Cs₂Rb₂OBr₂ (space group I4/mmm, no. 139) was studied in hybrid DFT (HSE06), where its enthalpy of mixing ΔH_mix from the I4/mmm end members Rb₄OBr₂ and Cs₄OBr₂ equals -27.41 meV atom⁻¹.
CsRb₃OBr₂ (space group Immm, no. 71) was studied in hybrid DFT (HSE06) (remark: doubtful: the cell and its end members may not have kept one structure), where its enthalpy of mixing ΔH_mix from the I4/mmm end members Rb₄OBr₂ and Cs₄OBr₂ equals 19.35 meV atom⁻¹.